Compound & Space group & Case & Method & Remark & Result \\
\hline
amorphous In-Ga-Zn oxide (In:Ga:Zn = 5:1:3) & - & Zn atom (neighbours O at 1.95, 1.95, 1.97 and 2.09 Å; nearest metal In at 2.85 Å; 2.23 Å from the defect) at an O vacancy (charge +2; the missing O was bonded to 2 In and 2 Zn; nearest metals In at 2.1 Å, Zn at 2.2 Å, In at 2.6 Å, Zn at 2.8 Å and In at 3.4 Å) & HSE06 ΔSCF on r2SCAN geometries & not checked against measurements; a learned potential made the glass; without the cell's charged background, about 0.2 eV higher per unit of positive charge & core-electron binding energy shift ΔCEBE of Zn 2p from the Zn mean in the defect-free film 0.58 eV \\
amorphous In-Ga-Zn oxide (In:Ga:Zn = 1:2:1) & - & Zn atom (neighbours O at 1.93, 1.94, 1.95 and 1.97 Å; nearest metal Ga at 3.10 Å), defect-free, quenched sample 6 & LAK ΔSCF on r2SCAN geometries & not checked against measurements; a learned potential made the glass & core-electron binding energy shift ΔCEBE of Zn 2p from the Zn mean in the defect-free film -0.48 eV \\
amorphous oxide of In and Zn in the atomic ratio 1:2 & - & Zn atom (with a share of the trapped electrons; neighbours O at 1.89, 2.05 and 2.07 Å; nearest metal In at 2.46 Å; 3.06 Å from the defect) at an O vacancy holding one H (charge -1; as H on metal; the missing O was bonded to 3 Zn; nearest metals Zn at 1.7 Å, Zn at 1.7 Å, Zn at 2.8 Å, Zn at 3.1 Å and In at 3.1 Å) & LAK ΔSCF on r2SCAN geometries & not checked against measurements; a learned potential made the glass; it may ionize in a larger cell; metals trap two of the electrons, and in HSE06 such forms are almost never as stable as charge +1; includes a lasting rearrangement of the glass; without the cell's charged background, about 0.2 eV higher per unit of positive charge & core-electron binding energy shift ΔCEBE of Zn 2p from the Zn mean in the defect-free film -0.49 eV \\
amorphous indium gallium zinc oxide with an atomic ratio of In:Ga:Zn = 1:3:6 & - & nearest metal to an H on metal at an O vacancy holding two H (charge 0) & LAK ΔSCF on r2SCAN geometries & not checked against measurements; a learned potential made the glass & average Zn 2p binding energy shift for 7 sites occupied by Zn, with respect to the Zn average in the defect-free film 0.44 eV; min. ΔBE(Zn 2p) (7 Zn sites, vs. mean Zn BE of the defect-free film) 0.12 eV; XPS binding-energy shift of Zn 2p from the zinc average in the defect-free film (highest value among 7 sites where the probed atom is Zn) 0.88 eV; 1σ scatter in ΔE$_B$(Zn 2p) over 7 sites where the atom is Zn 0.31 eV \\
amorphous oxide of Ga and Zn in the atomic ratio 1:5 & - & Zn atom (neighbours O at 1.92, 1.96, 2.00 and 2.08 Å; nearest metal Zn at 2.99 Å), defect-free, quenched sample 6 & r2SCAN ΔSCF & not checked against measurements; a learned potential made the glass & core-electron binding energy shift ΔCEBE of Zn 2p from the Zn mean in the defect-free film -0.16 eV \\
amorphous indium gallium zinc oxide with an atomic ratio of In:Ga:Zn = 3:1:1 & - & Zn atom (neighbours O at 1.94, 2.01 and 2.05 Å; H at 1.64 Å; nearest metal In at 3.10 Å; 1.64 Å from the defect) at an O vacancy with one H 4.0 Å away (charge -1; as H on metal; the missing O was bonded to 2 In and 2 Zn; the metals nearest to the vacant site are Ga at 1.6 Å, In at 1.6 Å, Zn at 2.1 Å, Ga at 3.2 Å and Zn at 3.4 Å) & r2SCAN ΔSCF & not checked against measurements; a learned potential made the glass; it may ionize in a larger cell; metals trap two of the electrons, and in HSE06 such forms are almost never as stable as charge +1; without the cell's charged background, about 0.2 eV higher per unit of positive charge & core-electron binding energy shift ΔCEBE of Zn 2p from the Zn mean in the defect-free film -0.19 eV \\
amorphous oxide of Ga and Zn in the atomic ratio 1:1 & - & Zn atom (neighbours O at 1.87, 1.95, 1.97 and 2.45 Å; nearest metal Zn at 2.74 Å; 2.5 Å from the defect) at an O vacancy (charge +2; the missing O was bonded to 4 Zn; nearest metals Zn at 2.3 Å, Zn at 2.5 Å, Zn at 2.7 Å, Zn at 2.7 Å and Ga at 3.3 Å) & r2SCAN ΔSCF & not checked against measurements; a learned potential made the glass; without the cell's charged background, about 0.2 eV higher per unit of positive charge & core-electron binding energy shift ΔCEBE of Zn 2p from the Zn mean in the defect-free film 0.65 eV \\
amorphous indium gallium zinc oxide with an atomic ratio of In:Ga:Zn = 1:1:4 & - & Zn atom (neighbours O at 1.97, 2.04, 2.06 and 2.37 Å; H at 1.78 Å; nearest metal Zn at 2.98 Å; 1.78 Å from the defect) at an O vacancy holding two H (charge +2; as one H on metal and a hydroxyl; the missing O was bonded to 2 In and 2 Zn; nearest metals In at 1.9 Å, Zn at 2.1 Å, Zn at 2.2 Å, Ga at 3.1 Å and In at 3.2 Å) & HSE06 ΔSCF on r2SCAN geometries & not checked against measurements; a learned potential made the glass; without the cell's charged background, about 0.2 eV higher per unit of positive charge & core-electron binding energy shift ΔCEBE of Zn 2p from the Zn mean in the defect-free film 0.58 eV \\
amorphous indium gallium zinc oxide with an atomic ratio of In:Ga:Zn = 2:1:2 & - & Zn atom (neighbours O at 1.84, 1.89 and 1.98 Å; nearest metal In at 3.09 Å; 2.76 Å from the defect) at an O vacancy (charge +2; the missing O was bonded to 2 In and 1 Zn; nearest metals In at 2.3 Å, Zn at 2.6 Å, Zn at 2.8 Å, In at 2.9 Å and Zn at 3.2 Å) & LAK ΔSCF on r2SCAN geometries & not checked against measurements; a learned potential made the glass; without the cell's charged background, about 0.2 eV higher per unit of positive charge & core-electron binding energy shift ΔCEBE of Zn 2p from the Zn mean in the defect-free film 0.89 eV \\
Cu2O & Pn-3m & Zn on Cu's site next to a vacancy of Cu, charge 0, atom: Zn with 4 O at 2.02 Å, part of the defect & r2SCAN ΔSCF & such values missed their lab check, which had only other elements; less sure, as charge may have moved towards the hole & ΔE$_B$(Zn 2p) relative to Zn_Cu (q = +1) -1.16 eV; Zn 2p XPS shift due to final-state effects (referenced to zinc substituting for copper in the +1 charge state) 0.90 eV \\
amorphous In-Zn oxide (In:Zn = 1:5) & - & Zn atom (neighbours O at 1.96, 1.96, 2.02 and 2.04 Å; nearest metal Zn at 3.10 Å; 2.66 Å from the defect) at interstitial H (charge +1; as a hydroxyl; nearest metals Zn at 2.4 Å, Zn at 2.4 Å, Zn at 2.5 Å, Zn at 2.6 Å and Zn at 2.7 Å) & HSE06 ΔSCF on r2SCAN geometries & not checked against measurements; a learned potential made the glass; includes a lasting rearrangement of the glass; without the cell's charged background, about 0.2 eV higher per unit of positive charge & core-electron binding energy shift ΔCEBE of Zn 2p from the Zn mean in the defect-free film -0.38 eV \\
amorphous indium gallium zinc oxide with an atomic ratio of In:Ga:Zn = 3:1:2 & - & Zn atom (neighbours O at 1.91, 1.91 and 2.01 Å; H at 1.70 Å; nearest metal In at 2.97 Å; 1.7 Å from the defect) at interstitial H (charge -1; as H on metal; nearest metals Zn at 1.7 Å, In at 1.9 Å, In at 2.2 Å, In at 2.8 Å and In at 3.2 Å) & HSE06 ΔSCF on r2SCAN geometries & not checked against measurements; a learned potential made the glass; usually not the lowest form at this charge; without the cell's charged background, about 0.2 eV higher per unit of positive charge & core-electron binding energy shift ΔCEBE of Zn 2p from the Zn mean in the defect-free film 0.26 eV \\